[PBE] sodium molybdenum rhenium oxide NaMoReO6 [F-43m]: enthalpy of formation = -1.87 eV atom⁻¹
[r2SCAN+rVV10] Li3NdSb2 [P-3m1]: volumetric mass density = 5.09 g/cm3, energy relative to competing phases = -25 meV per atom, N(EF) = 0.02 per eV per atom
[r²SCAN] intermetallic BaAuIn [P63/mmc]: volumetric mass density = 7.96 g/cm3, energy relative to competing phases = 67 meV per atom, cohesive energy Ec = 3.29 eV atom⁻¹, N(EF) = 0.70 per eV per atom
[r2SCAN+U] potassium titanium fluoride KTiF5 [Imma]: volumetric mass density = 2.78 g/cm3, energy relative to competing phases = 14 meV per atom
[r²SCAN] YZr2H7 [I41md]: total magnetic moment per atom = 0.00 μB/atom
[r2SCAN+rVV10] GaOCl [Pmmn]: average volume per atom = 15.9 Å3/atom
[the RPA on formation and cohesion (on PBEsol's orbitals)] arsenopyrite-type RhSb2: compound formation energy from RPA total energies = -0.52 eV atom⁻¹, E_coh (RPA) = 4.12 eV atom⁻¹
[r2SCAN+rVV10] Li2Mn3Te4 [I-42m]: calculated Eg = 1.55 eV
[HSEsol] Ba3SiTeS4 [Pnma]: total magnetic moment per atom = 0.00 μB/atom
[r²SCAN] potassium copper palladium fluoride KCuPdF6 [Pmmm]: maximum magnetic moment on an individual atom = 0.88 Bohr magnetons, net magnetization = 0.00 T, Fermi-level spin polarization magnitude = 94 %
[r²SCAN] titanium iron tin antimonide Ti2Fe4SnSb [R-3m]: enthalpy of formation = -0.14 eV atom⁻¹
[r²SCAN] CuInO(AsO4) [C2/c]: total magnetic moment per atom = 0.00 μB/atom
[an optimally tuned hybrid] Li7VN4 [I-42m]: calculated Eg = 4.29 eV
[r²SCAN] Ag2PdCl5 [P-1]: calculated Eg = 0.29 eV
[PBE] mercury cobalt oxide HgCo2O4 [Pmma]: enthalpy of formation = -0.83 eV atom⁻¹
[r2SCAN+U] Ba3Co2FeO8 [P21/m]: enthalpy of formation = -2.09 eV atom⁻¹